Within PBE0@PBE, a thin film exposing the (001) face of SnO2 (about 8 Å thick, with Hf for the outermost Sn) is found to have a calculated band gap Eg of 4.09 eV.
ordered Hg0.5Zn0.5S(11-20) surface [P3m1, no. 156] (4.0 Å film) was studied in HSE06@PBE, where its calculated smallest direct gap equals 3.153 eV.
Within PBEsol, a neutral Ge vacancy in GeSiO4 [P21] (24-atom cell) is found to have a net spin magnetisation per cell of 4 μ_B and a maximum atom-resolved spin moment of 0.755 μ_B.
ordered Zn0.5Cd0.5As2 [F222, no. 22] was studied in PBE+D3(BJ), where its maximum phonon frequency at Γ (simulation cell) equals 267.8 cm^-1.
Within RPBE, a (001) film of Co (about 12 Å thick) is found to have a work function Φ of 3.68 eV.
Within LDA, PbSbAsO6(11-20) surface [P312, no. 149] (10.3 Å film) is found to have an electron affinity of 5.08 eV.
An In substitutional on Si (site 3 of 4) in ordered Si3.5Ge0.5C3 [Imm2, no. 44] (14.3% In) was studied in PBE+D3, where its density of electronic states g(E) within roughly 0.4 eV on either side of the Fermi level equals 0.076 states/eV per atom.
Hf2BO [R-3m] was studied in PBEsol, where its lattice parameter along the a axis equals 3.308 Å, its unit-cell edge length c equals 15.96 Å, its mass density equals 12.65 g/cm³, its mean nearest-neighbour (NN) spacing equals 2.314 Å and its mean bond length at the B site for 6-fold coordination equals 2.302 Å.
Within PET-OMat-S (machine-learned potential), an ultrathin sheet of HfSTe [P3m1, no. 156] (1 layer) (remark: doubtful: it includes the strain energy of another functional's geometry) is found to have an E_f of -1.19 eV atom⁻¹.
Within HSEsol, La4N2Se3 [Pnnm, no. 58] is found to have a calculated band gap Eg of 1.84 eV.
A neutral Nb vacancy in NbO [Pm-3m, no. 221] (24-atom cell, O-rich) was studied in PBE (remark: doubtful: it includes the strain energy of another functional's geometry), where its defect formation energy equals -2.64 eV.
A neutral Cr vacancy in MgCr2O4 [I41/amd, no. 141] (28-atom cell, from the pure elements) was studied in PBEsol, where its defect formation energy equals 4.02 eV.
A neutral Mo vacancy (site 2 of 2) in WMo3C4 [Pmm2] (32-atom cell) was studied in PBE, where its density of electronic states g(E) within roughly 0.4 eV on either side of the Fermi level equals 0.326 states/eV per atom.
Within r2SCAN, Cu2Al3(010) surface [C2/m, no. 12] (8.7 Å film) is found to have a work function Φ of 4.21 eV.
SnGeSi4(010) surface [Imm2, no. 44] (8.1 Å film, hydrogen-capped) was studied in LDA (remark: doubtful: it includes the strain energy of another functional's geometry), where its surface energy γ relative to the bulk crystal and gas-phase H2 equals 0.156 J/m2.
The (11-20) surface of InAuCuSb [P3m1] (4.3 Å film) was studied in PBE, where its density of electronic states g(E) within roughly 0.2 eV on either side of the Fermi level equals 0.682 states/eV per atom.
Neutral antisite Cu on the Al sublattice (next to 5 Al, 3 Cu, 2 Mo and 2 Ta) in TaMo2Cu2Al6 [Cm, no. 8] (33-atom cell, from the pure elements) was studied in PET-MAD-S 1.6 (machine-learned potential), where its defect formation energy equals 1.08 eV.
Within LDA, AlInO3(11-20) surface [R3c, no. 161] (10.3 Å film) (remark: doubtful: it includes the strain energy of another functional's geometry) is found to have a surface energy per unit area of 1.64 J/m2.
TiMoAl4(001) surface [C2/m, no. 12] (18.1 Å film) was studied in optB88-vdW, where its density of electronic states g(E) within roughly 0.2 eV on either side of the Fermi level equals 0.478 states/eV per atom.
Within optB88-vdW, B2 PdAl [Pm-3m, no. 221] is found to have a calculated band gap Eg of 0.00 eV.
YIn3N4 [Cmmm] was studied in PET-OMat-S (machine-learned potential), where its E_f equals -0.26 eV atom⁻¹.
LaPtGe(110) surface [I41md, no. 109] (4.5 Å film) was studied in PBEsol, where its mean nearest-neighbour (NN) spacing equals 2.553 Å, its film thickness t from the outermost nuclear positions equals 3.021 Å and its minimum nearest-neighbour distance equals 2.384 Å.
Within PET-OMat-S (machine-learned potential), a neutral N vacancy (next to 2 Al, 1 Ga and 3 Y) in Y3In2Al2GaN8 [Cm, no. 8] (32-atom cell, from the pure elements) is found to have a defect formation energy of 3.05 eV.
Within LDA, InGaSbBi(11-20) surface [R3m, no. 160] (6.8 Å film) is found to have a work function Φ of 4.49 eV.